crystal	space group	system	functional	remark	result
LaCuZn	Imm2	-	DFT-PBE	-	electronic DOS in a window of about ±0.2 eV centered on the Fermi energy 0.775 states/eV per atom
FeCo	Pm-3m	on the lattice of FePd	DFT-PBE	doubtful	electronic DOS in a window of about ±0.2 eV centered on the Fermi energy 0.545 states/eV per atom; spin polarization near EF -39.19 %
Co3NiSi4	R3	+2% biaxial strain in the (11-20) plane	DFT-PBEsol	-	electronic DOS in a window of about ±0.2 eV centered on the Fermi energy 0.406 states/eV per atom; mean in-plane normal stress in the tension-positive convention 7.874 GPa
W6PtAl	Pm-3	-	DFT-PBE	-	electronic DOS in a window of about ±0.2 eV centered on the Fermi energy 0.432 states/eV per atom
TlBi	Pm-3m	-	DFT (LDA)	-	electronic DOS in a window of about ±0.2 eV centered on the Fermi energy 0.582 states/eV per atom
4H-Au	P63/mmc	-	DFT-PBEsol	-	electronic DOS in a window of about ±0.2 eV centered on the Fermi energy 0.296 states/eV per atom
Au2CdInSn	P-6m2	-	DFT-PBEsol	-	electronic DOS in a window of about ±0.2 eV centered on the Fermi energy 0.352 states/eV per atom
NbSiC2	P3m1	-0.8% biaxial strain in the (0001) plane	DFT-PBE	-	electronic DOS in a window of about ±0.2 eV centered on the Fermi energy 0.264 states/eV per atom; total energy per atom referenced to zero strain 1.905 meV/atom; mean in-plane normal stress in the tension-positive convention -2.956 GPa
HgGaSe2Br	P2/m	on the lattice of CdGaSe2Br	DFT-r2SCAN	doubtful	electronic DOS in a window of about ±0.2 eV centered on the Fermi energy 0.021 states/eV per atom
Ga5P2Bi3	Imm2	-	DFT-PBE	-	electronic DOS in a window of about ±0.2 eV centered on the Fermi energy 0.080 states/eV per atom
Mg3Cu2O5	I4/mmm	-	DFT-PBE	-	electronic DOS in a window of about ±0.2 eV centered on the Fermi energy 0.282 states/eV per atom; modulus of rigidity (Hill average) 89.22 GPa; Young's modulus (Voigt–Reuss–Hill average) 224.0 GPa; elastic stiffness coefficient c11 282.6 GPa; elastic stiffness coefficient c12 70.37 GPa; elastic stiffness coefficient c13 101.0 GPa
PdNiGeSi	Pm	+4.5% biaxial strain in the (001) plane	DFT-PBE	-	electronic DOS in a window of about ±0.2 eV centered on the Fermi energy 0.264 states/eV per atom; total energy per atom referenced to zero strain 31.75 meV/atom; mean in-plane normal stress in the tension-positive convention 6.962 GPa
NbWS4	-	nanosheet, -1% uniaxial strain in its plane, at right angles to a shortest lattice vector	DFT (LDA)	-	electronic DOS in a window of about ±0.2 eV centered on the Fermi energy 0.470 states/eV per atom
bismuth chromite	P4mm	at 6 GPa	DFT-PBEsol	doubtful	electronic DOS in a window of about ±0.2 eV centered on the Fermi energy 0.082 states/eV per atom; spin polarization near EF 80.38 %
TiTaW	Imma	-3.6% uniaxial strain along [001]	MS2	-	electronic DOS in a window of about ±0.2 eV centered on the Fermi energy 0.887 states/eV per atom
Cu2CoMnO4	I-4m2	+0.5% biaxial strain in the (001) plane	DFT-PBEsol	doubtful	electronic DOS in a window of about ±0.2 eV centered on the Fermi energy 0.440 states/eV per atom; spin polarization near EF 31.30 %
CoNiAl2	P4/mmm	at 3 GPa	DFT-PBEsol	-	electronic DOS in a window of about ±0.2 eV centered on the Fermi energy 0.543 states/eV per atom; mean carrier speed at the Fermi energy 3.884 10⁵ m/s
TaRu2Co	P4/mmm	-	DFT-PBE	-	electronic DOS in a window of about ±0.2 eV centered on the Fermi energy 1.161 states/eV per atom; mean carrier speed at the Fermi energy 3.620 10⁵ m/s; modulus of rigidity (Hill average) 124.1 GPa; Young's modulus (Voigt–Reuss–Hill average) 322.2 GPa; elastic stiffness coefficient c11 367.7 GPa; elastic stiffness coefficient c12 205.4 GPa
nickeline (NiAs)	P63/mmc	at 2.5 GPa	DFT-r2SCAN	-	electronic DOS in a window of about ±0.2 eV centered on the Fermi energy 0.515 states/eV per atom; mean carrier speed at the Fermi energy 5.766 10⁵ m/s
TiCu	P6_3/mmc	-	DFT (LDA)	-	electronic DOS in a window of about ±0.2 eV centered on the Fermi energy 1.903 states/eV per atom; mean carrier speed at the Fermi energy 1.389 10⁵ m/s; spin polarization near EF -19.16 %; largest local spin magnetic moment μ_spin 0.330 μB
TiWO4	I-4m2	on the lattice of NbWO4	rev-vdW-DF2	-	electronic DOS in a window of about ±0.2 eV centered on the Fermi energy 0.376 states/eV per atom
W5Mo2	Fmmm	+1.5% biaxial strain in the (001) plane	DFT-PBE	-	electronic DOS in a window of about ±0.2 eV centered on the Fermi energy 0.501 states/eV per atom; total energy per atom referenced to zero strain 11.09 meV/atom; mean in-plane normal stress in the tension-positive convention 7.228 GPa
CdFe2SiO6	P-3m1	-	DFT-PBEsol	-	electronic DOS in a window of about ±0.2 eV centered on the Fermi energy 0.445 states/eV per atom; spin polarization near EF -60.29 %
Nd2CuO4-type La2PdO4	-	-	DFT-PBE	doubtful	electronic DOS in a window of about ±0.2 eV centered on the Fermi energy 0.333 states/eV per atom
cobalt monoaluminide	C2/m	no spin	DFT-PBE	-	electronic DOS in a window of about ±0.2 eV centered on the Fermi energy 0.808 states/eV per atom; E − E(FM start) 4.57 meV per Co atom
AgZrS2	R3m	on the lattice of LiZrS2	DFT-r2SCAN	-	electronic DOS in a window of about ±0.2 eV centered on the Fermi energy 0.358 states/eV per atom; mean carrier speed at the Fermi energy 5.138 10⁵ m/s
ZrNbCN	P4/mmm	-1% uniaxial strain along [001]	DFT-PBEsol	-	electronic DOS in a window of about ±0.2 eV centered on the Fermi energy 0.355 states/eV per atom; mean carrier speed at the Fermi energy 7.919 10⁵ m/s; total energy per atom referenced to zero strain 2.626 meV/atom; σ (uniaxial, tension positive) -7.061 GPa
RuCoNiSi6	P3m1	+0.75% shear strain between [11-20] and [0001]	optB88-vdW	-	electronic DOS in a window of about ±0.2 eV centered on the Fermi energy 0.362 states/eV per atom
Ge5C3	P3m1	at 8 GPa	DFT-r2SCAN	-	electronic DOS in a window of about ±0.2 eV centered on the Fermi energy 0.296 states/eV per atom
In2GaSeS3	P3m1	at 1.5 GPa	PBE+D3	-	electronic DOS in a window of about ±0.2 eV centered on the Fermi energy 0.433 states/eV per atom
TiNiSi2	Pmn21	-	LDA (VWN)	-	electronic DOS in a window of about ±0.2 eV centered on the Fermi energy 0.361 states/eV per atom
GaAlNAs	P3m1	-2.4% biaxial strain in the (0001) plane	DFT-r2SCAN	-	electronic DOS in a window of about ±0.2 eV centered on the Fermi energy 0.127 states/eV per atom